Simulation summary

the gas-phase dissociative ionization e⁻ + AlMe3(SMe2) → AlMe2(SMe2) + CH3⁺ + 2 e⁻ by r²SCAN-D4//ωB97X-D3(BJ) (remark: not checked against measurements) => thermochemical threshold energy at 0 K 13.44 eV
fragmentation of a free SH molecule into the S⁻ anion and atomic hydrogen upon electron capture by CCSD(T)//ωB97X-D3(BJ) (remark: not checked against measurements) => thermochemical threshold energy at 0 K 1.56 eV